{"formula": "PbTiO3", "sg": "Pbam", "case": "(021) surface", "xc": "band alignment (HSE06, as a correction to r²SCAN)", "remark": "about 0.3 eV less on a face of like energy; the crystal distorts in a learned potential", "hole barrier height Φh from GaAs (HSE06) [eV]": 1.38}
{"formula": "Zr3SiO8", "sg": "I-42m", "case": "(001) surface", "xc": "band alignment (HSE06, as a correction to r²SCAN)", "remark": "about 0.4 eV less on a face of like energy", "hole barrier height Φh from GaAs (HSE06) [eV]": 3.40}
{"formula": "Ti3SnO8", "sg": "Cmmm", "case": "(100) surface, against: GaAs", "xc": "band alignment (HSE06, as a correction to r²SCAN)", "remark": "about 0.5 eV more on a face of like energy", "hole barrier height Φh from GaAs (HSE06) [eV]": 2.78}